First-principles data

compound & symmetry & functional & imaginary dielectric function ε_2 (interband only) at 0.5 eV & imaginary dielectric function ε_2 (interband only) at 0.75 eV & imaginary dielectric function ε_2 (interband only) at 1 eV & imaginary dielectric function ε_2 (interband only) at 1.25 eV & imaginary dielectric function ε_2 (interband only) at 1.5 eV & imaginary dielectric function ε_2 (interband only) at 2 eV \\
\hline
Ir2HfAl & I4/mmm & r2SCAN meta-GGA & 0.68 & 3.5 & 5.9 & 8.1 & 9.7 & 11 \\
Ni9GaSi2 & P4/mmm & r2SCAN meta-GGA & 25 & 57 & 81 & 73 & 52 & 27 \\